{"compound": "ScPd6Pb2", "space_group": "P-62m", "method": "GGA-PBEsol", "compression modulus [GPa]": 132}
{"compound": "Cd2HgS2Se", "space_group": "R3m, no. 160", "method": "Stillinger-Weber (force field)", "compression modulus [GPa]": 59}
{"compound": "FePtPd3Ni3", "space_group": "Pmm2", "method": "SevenNet-0 (machine-learned potential)", "compression modulus [GPa]": 192}
{"compound": "Co3Ni5B8", "space_group": "Cm", "method": "PET-OMat-S (machine-learned potential)", "compression modulus [GPa]": 274}